{"compound": "rhombohedral Sb₂STe₂", "space_group": "R-3m", "system": "two-dimensional (2D) nanosheet, 2 layers", "method": "HSE06+D3", "theoretical smallest direct gap [eV]": 0.873, "hole mass (harmonic mean over directions) [m_e]": 0.456}
{"compound": "CsGeTaS5", "space_group": "P-1", "method": "DFT-PBEsol", "theoretical smallest direct gap [eV]": 0.825}